DFT results

Ca₄Sb₆O₁₉ (space group I23) / DFT-r2SCAN / field gradient Vzz (Ca) -2.38 ×10²¹ V/m² / field gradient's asymmetry (Ca) 0.00 / quadrupole coupling size (Ca) 2.35 MHz / highest NQR line (Ca) 0.503 MHz / field gradient Vzz (Sb) -2.56 ×10²¹ V/m² / field gradient's asymmetry (Sb) 0.23
SrYbCN₂Cl₂ (space group Cm) / DFT-r2SCAN / field gradient Vzz (C) -4.16 ×10²¹ V/m² / field gradient's asymmetry (C) 0.04
Sr₂GeSe₄ (space group P2₁/m) / r²SCAN+rVV10 / field gradient Vzz (Ge) 1.61 ×10²¹ V/m² / field gradient's asymmetry (Ge) 0.23 / quadrupole coupling size (Ge) 7.63 MHz / highest NQR line (Ge) 1.27 MHz
Al₂MgGe₂ (space group P3̄m1) / DFT-r2SCAN / field gradient Vzz (Mg) 0.08 ×10²¹ V/m² / field gradient's asymmetry (Mg) 0.00 / quadrupole coupling size (Mg) 0.369 MHz / highest NQR line (Mg) 0.111 MHz / field gradient Vzz (Al) 0.56 ×10²¹ V/m² / field gradient's asymmetry (Al) 0.00